DFT results

Formula, System, Theory, Remark, Chemical shift of the O K absorption edge onset vs. the same atom with the defect absent [eV], E_centroid(with defect) − E_centroid(without defect) for the same atom's O K-edge absorption [eV]
a-InGaZnO4 cooled at a rate of 270 × 10¹² K/s, "O atom (neighbours Ga at 1.85 Å (which has 4 O), Ga at 1.96 Å (4 O), Zn at 2.00 Å (4 O); 2.29 Å from the defect) at an O vacancy (charge +2; the missing O was bonded to 1 In, 1 Ga and 1 Zn; nearest metals In at 1.9 Å, Zn at 2.0 Å, Ga at 2.5 Å, Ga at 3.1 Å and Ga at 3.3 Å)", LAK with a full core hole on r2SCAN geometries, such values missed their lab check; a learned potential made the glass, 0.02, -0.08